InGaZnO$_4$ in a low-density amorphous state at 5.53 g/cm³, Zn atom (neighbours O at 1.95, 1.96, 1.98 and 2.09 Å; nearest metal Zn at 2.89 Å; 2.54 Å from the defect) at interstitial H (charge +1; as a hydroxyl; nearest metals Zn at 2.5 Å, In at 2.6 Å, Zn at 2.6 Å, Ga at 2.7 Å and Zn at 2.9 Å) by DFT (r2SCAN) (remark: not checked against measurements; a learned potential made the glass; the structure isn't a minimum in HSE06; includes a lasting rearrangement of the glass; without the cell's charged background, about 0.2 eV higher per unit of positive charge; with the core hole its sign may differ) => initial-state Zn 1s binding-energy shift (relative to its element's mean in the defect-free film) 0.57 eV, initial-state Zn 1s binding-energy shift (relative to the same atom without the defect) 0.35 eV